| formula | case | method | remark | d_min(O–Hf) [angstrom] | d_max(O–Hf) [angstrom] | O(surface)-Si(adsorbate) bond distance [angstrom] |
|---|---|---|---|---|---|---|
| a-HfO2 (6.7 OH/nm²) | surface O atom (bonded to 2 Hf, and to Si of the adsorbate; 1.3 Å below the adsorbate-free surface's top heavy atom) beside intact adsorbed SiMe2Cl2, surface concentration Γ = 0.84 nm⁻² | r2SCAN+rVV10 | one small patch, and a learned potential made the glass; at best metastable, as a reacted form is lower; a bond of the surface opens | 2.13 | 2.22 | 1.66 |